{"compound": "post-reactive complex for InF3 + SiH2I2 → InF2I + SiH2FI (ligand exchange, gas phase)", "system": "total electron spin 0", "method": "ωB97X-D3(BJ)", "d(Si–F) for the bond formed by the reaction [Å]": 1.58, "Mayer bond order of the new Si–F bond made by the reaction": 1.17}
{"compound": "the reactant complex of the gas-phase ligand exchange RuF5 + SiCl4 → RuClF4 + SiCl3F", "system": "quartet", "method": "ωB97X-D3(BJ)", "d(Si–F) for the bond formed by the reaction [Å]": 3.11, "Mayer bond order of the new Si–F bond made by the reaction": 0.02}
{"compound": "second transition state in the aqueous cleavage of the Si-F bond of Si(OH)3-F by water", "system": "no further explicit waters, etchant at 1 mol/L, associative path; at this point: Si-F breaks and H transfer", "method": "B3LYP-D4/C-PCM", "r(Si–F_leaving) [Å]": 2.247, "magnitude of the imaginary frequency ν‡ [cm-1]": 328}
{"compound": "product complex of the gas-phase ligand exchange RhF6 + SiH3N(CH3)2 → Rh(N(CH3)2)F5 + SiH3F", "system": "quartet state", "method": "ωB97X-D3(BJ)", "d(Si–F) for the bond formed by the reaction [Å]": 1.62, "Mayer bond order of the new Si–F bond made by the reaction": 0.98}
{"compound": "gas-phase reaction SiF(NH2)3 + NH3 → Si(NH2)4 + HF", "method": "ωB97X-D3(BJ)", "R_Si–F (reacting bond in reactant 1) [Å]": 1.61, "Mayer bond order in reactant 1 of the Si–F bond involved in the reaction": 1.09, "Hirshfeld charge q_Si in reactant 1 [e]": 0.50, "H–N bond length (reacting bond, second reactant) [Å]": 1.01, "Mayer bond order of the reacting H-N bond in the second reactant": 1.00}
{"compound": "gas-phase reaction SiClF2CH3 + HF → SiClF3 + CH4", "method": "ωB97X-D3(BJ)", "length of the new silicon–fluorine bond in the first reaction product [Å]": 1.57, "Mayer bond order of the new Si-F bond in the first product": 1.19, "q_Hirshfeld(Si) in product 1 [e]": 0.59, "r(H–C) for the bond formed in the second product [Å]": 1.10, "Mayer's bond order for the new hydrogen-carbon bond in the second-listed product": 1.00}
{"compound": "gas-phase ligand-exchange reaction RhF6 + SiH2I2 → RhF5I + SiH2FI", "method": "ωB97X-D3(BJ)", "r(Si–F) for the bond formed in the second product [Å]": 1.60, "Mayer's bond order for the new silicon-fluorine bond in the second-listed product": 1.11, "Hirshfeld charge at the Si center of the second product [e]": 0.39}
{"compound": "intermediate along the gas-phase pathway WF6 + Si(NH2)(OSiH3)3 → W(NH2)F5 + SiF(OSiH3)3", "system": "singlet, with both the old and the new bonds; second reactant: a molecular model of an amino group on oxide; surface modeled: silicon oxynitride", "method": "ωB97X-D3(BJ)", "d(Si–F) for the bond formed by the reaction [Å]": 1.76, "Mayer bond order of the new Si–F bond made by the reaction": 0.65}